| Formula | Symmetry | System | Method | Remark | Result |
|---|---|---|---|---|---|
| an extra Ag atom in organosilicate glass (SiCOH) with CH2 as a quarter of its bridges | - | charge +1, mean over cells | DFT-r2SCAN | the glass is a bond-switching model | Bader charge of Ag (at the start of migration) 0.74 e; net spin moment (at the start of migration) 0.0 μB; distance from Ag to its nearest atom (at the start of migration) 2.36 Å; strain energy of the glass (at the start of migration) 0.33 eV |
| an As dangling bond (backed by two Ga and one As) near the interface of Al2O3 on As-terminated GaAs(001) | - | 1.6 Å into the GaAs from interface 2, the lower As-terminated (001) face of GaAs against Al2O3, total charge 0, reaction: As-H → H in one of that atom's back bonds | HSE06 + transition-state theory with a kT/h prefactor | one path at one site in one model; the bonds that change differ from those named; the reactants have a lower arrangement; not checked against measurements | log10 of the zero-point-corrected forward rate per second (at 125 °C) 6.3; log10 of the zero-point-corrected forward rate per second (at 400 °C) 9.2 |
| Re substituted at the Mo position in non-crystalline MoN | - | site-averaged | PBEsol on r2SCAN geometries | not checked against measurements; a learned potential made the glass | substitution energy (against bulk Re and bulk Mo) 1.03 eV |
| reaction Al(N(CH3)2)2(dmap)* → Al(N(CH3)2)(dmap)* + N(CH3)2* on Al-terminated NiAl(100) | - | dmap: 1-dimethylamino-2-propoxide | harmonic transition-state theory on r2SCAN+rVV10//rev-vdW-DF2 | the same calculation in rev-vdW-DF2 missed its lab check on barriers | log10 of the forward rate constant in s⁻¹ (200 °C) 4.8; log10 of the forward rate constant in s⁻¹ (300 °C) 6.1; log10 of the forward rate constant in s⁻¹ (400 °C) 7.0; log10 of the backward rate constant in s⁻¹ (300 °C, per site at unit coverages) 1.9; log10 of the reaction probability per collision from the gas (300 °C) 0.0 |
| zinc oxide | - | Na-Ga pair (Na_Zn–Ga_Zn), charge 0, C1 symmetry, further mode above the host's phonon bands: the highest of 2 calculated, largest on an O with 1 Ga and 3 Zn as neighbours | DFT-r2SCAN | the defect has a further local mode, which wasn't calculated | harmonic wavenumber 615 cm-1 |
| a-In-Zn-O (cation ratio In:Zn = 2:1) | - | O atom (bonded to 3 In; to 4 In without the defect; 2.61 Å from the defect) at an O vacancy (charge +2; the missing O was bonded to 2 In and 1 Zn; nearest metals Zn at 1.5 Å, In at 2.1 Å, Zn at 2.7 Å, In at 2.9 Å and Zn at 3.1 Å) | DFT-r2SCAN | not checked against measurements; a learned potential made the glass; without the cell's charged background, about 0.2 eV higher per unit of positive charge; with the core hole its sign may differ | initial-state O 1s binding-energy shift (relative to its element's mean in the defect-free film) 0.02 eV; initial-state O 1s binding-energy shift (relative to the same atom without the defect) 0.03 eV |
| cobalt disilicide | Fm-3m | Ni on Co's site near Co on Si's site | r2SCAN + defect scattering theory | not checked against measurements | residual resistivity in the dilute limit 20.9 μΩ cm per at.% |
| alpha-alumina | - | Bi incorporated on the Al sublattice, total magnetization (μB): 1 for q = -1, 0 for q = -2 | DFT-HSE06 | such barriers missed their lab check, and real ones can be far lower | classical capture barrier from the configuration-coordinate curves (electron capture at charge -1) 0.06 eV; Marcus capture barrier (electron capture at charge -1) 0.06 eV |
| unmodified ZrO₂(001) in the monoclinic phase | - | ordered monolayer of the carboxylic acid C9H18O2 (R-COOH → RCOO* + H*, R = octyl, H* on a surface anion) | r2SCAN+rVV10 on rev-vdW-DF2 geometries | this kind of calculation missed its lab check; at one density or more, includes a rearrangement of the surface | packing density with the lowest energy per molecule (out of 2.48 and 3.73) 2.48 molecules/nm² |
| Ga on Si's site near the interface of Si3N4 on the polar faces of GaN | - | 0.8 Å into the amorphous Si3N4 from interface 2, the N face, (000-1), of GaN against Si3N4, at a site bonded to 4 N, Fermi level at the VBM of GaN, against α-Ga and Si | HISS | one site in one model; a hybrid's energy for a metal is a doubtful reference; not checked against measurements | formation energy (charge 0) 3.52 eV; formation energy (charge -1) 4.71 eV |
| non-crystalline HfAl₂O₅ | - | one Ne atom, at one cell's bottleneck, in a ring of 2 Al, 2 Hf and 4 O atoms, centred 1.65 Å from the nearest atom of the undisturbed glass, closest contact Ne to Al 2.11 Å | r2SCAN on r2SCAN+rVV10 geometries | not checked against measurements; a learned potential made the glass; bonds of the glass change | barrier to permeation (highest point of the easiest path through the glass, relative to the free gas) 2.99 eV; barrier to diffusion (highest point of the easiest path through the glass, relative to the lowest site) 2.36 eV |
| Zn(C2H5)2 adsorbed on Pt(111) | - | - | optB88-vdW//rev-vdW-DF2 | the same calculation in rev-vdW-DF2 missed its lab check on binding energies; some starts fell apart, so it may be short-lived | harmonic free energy of adsorption at 10 Pa (200 °C) -0.43 eV; harmonic free energy of adsorption at 10 Pa (300 °C) -0.18 eV; harmonic free energy of adsorption at 10 Pa (400 °C) 0.06 eV |
| CH3OH adsorbed on Ru(0001) precovered with 5.9 O per nm² | - | 1.02 nm² cell | RPBE//rev-vdW-DF2 | the same calculation in rev-vdW-DF2 missed its lab check on clean surfaces | adsorption energy (negative if bound) -0.31 eV; change in adsorption energy from the clean surface (positive if weaker) -0.18 eV |
| SiFCH₃* dissociation to CH₃* and SiF* on the mixed Ni/Si termination of NiSi(010) (b < a < c setting) | - | - | optB88-vdW//rev-vdW-DF2 | not checked against measurements | reaction energy (each species adsorbed separately) -0.31 eV |
| 2-atom Co cluster on CH₃-terminated Si(111), with one CH₃ per top-layer Si atom | - | lowest total energy among the structures sampled, no cluster-surface reaction | rev-vdW-DF2 | the same calculation in r2SCAN+rVV10 missed its lab check; may include a change of the surface itself; an atom lies within the surface; the lowest form lies wholly beneath the top layer; includes the cost of raising sunken adatoms to the surface; a much lower form may have been missed; the flat form isn't level | binding energy per atom against isolated adatoms (positive if bound) 0.23 eV; energy to detach one atom as an isolated adatom 0.46 eV |
| ZrCp(NMe2)3 adsorbed on bare GaAs(110) | - | molecular adsorption, coverage 0.74 nm⁻² | r2SCAN+rVV10 | - | net Bader charge on the adsorbate 0.09 e; vacuum level shift on adsorption -1.10 eV |